Computed values

Co2AgPd in P-6m2, +1.6% uniaxial strain along [1-100] | PBE | mean transverse strain -0.485 %
LiCuTi4S8 in F-43m, +2% uniaxial strain along [111] | WC (remark: doubtful) | density of states within about 0.4 eV of the Fermi level 0.491 states/eV per atom
FRb in F-43m | r²SCAN | calculated band gap 5.3 eV [observed: FRb (rock salt, Fm-3m): band gap 10.3 eV (mostly low-temperature values)]
MoReSn2S8 in P3m1, +3% biaxial strain in the (0001) plane | PBE+D3(BJ) | strain normal to the (0001) plane -1.197 %